Computed values

According to GGA-PBEsol, Hf2PtH2 (I4/mmm) has a lowest optical phonon frequency at Γ (imaginary shown as negative) of 102.9 cm^-1. At the r²SCAN level, SrIrGe2 (#166) shows a lowest optical phonon frequency at Γ (imaginary shown as negative) of 49.70 cm^-1. At the GGA-PBEsol level, TaNi2 (#227) shows a lowest optical phonon frequency at Γ (imaginary shown as negative) of 92.20 cm^-1. At the PET-OMat-S (machine-learned potential) level, Ni2CuIn (I-4m2) shows a lowest optical phonon frequency at Γ (imaginary shown as negative) of 127.8 cm^-1. In experiments on unstrained CuAlO2 (delafossite, R-3m), the thermal conductivity is 3.5 W/(m K) (298 K, bulk material) and the thermal conductivity is 3.5 W/(m K) (298 K). At the r²SCAN level, delafossite copper aluminum oxide (#166) (biaxially strained by +0.5% in the (10-10) plane) shows a lowest optical phonon frequency at Γ (imaginary shown as negative) of 157.1 cm^-1, a mean κ_lat (T = 300 K) of 62.54 W/(m K), a lattice thermal conductivity perpendicular to the c axis at room temperature of 56.07 W/(m K), a lattice thermal conductivity in the c direction at room temperature of 75.48 W/(m K) and a direction-averaged lattice contribution to the thermal conductivity at room temperature with every element isotopically pure of 63.43 W/(m K). According to PET-OMat-S (machine-learned potential), Ga2AlPSb2 (#156) has a lowest optical phonon frequency at Γ (imaginary shown as negative) of 39.75 cm^-1, a mean κ_lat (T = 300 K) of 15.63 W/(m K), a lattice thermal conductivity perpendicular to the c axis at room temperature of 16.60 W/(m K), a lattice thermal conductivity in the c direction at room temperature of 13.68 W/(m K) and a direction-averaged lattice contribution to the thermal conductivity at room temperature with every element isotopically pure of 15.84 W/(m K). According to r²SCAN, LaBiSc2O6 (#146) (using the LaBiAl2O6 cell parameters) has a lowest optical phonon frequency at Γ (imaginary shown as negative) of 63.14 cm^-1. At the GGA-PBEsol level, In3Al2P2As3 (Imm2) (+1.5% shear strain between [100] and [001]) shows a lowest optical phonon frequency at Γ (imaginary shown as negative) of 44.35 cm^-1.